Simulation summary

Formula, System, Theory, Remark, Quadrupole coupling C_Q of ¹¹⁵In [MHz], Field-gradient asymmetry η
low-density amorphous InGaZnO4 (5.53 g/cm³), "In atom (neighbours O at 2.06, 2.08, 2.17 and 2.25 Å; H at 1.88 Å; nearest metal In at 3.09 Å; 1.88 Å from the defect) at an O vacancy holding one H (charge +1; as H on metal; the missing O was bonded to 2 In and 1 Ga; nearest metals In at 2.0 Å, In at 2.2 Å, Ga at 2.9 Å, Ga at 3.1 Å and Zn at 3.2 Å)", r2SCAN meta-GGA, "such values missed their lab check, which had only other elements; a learned potential made the glass", 194, 0.78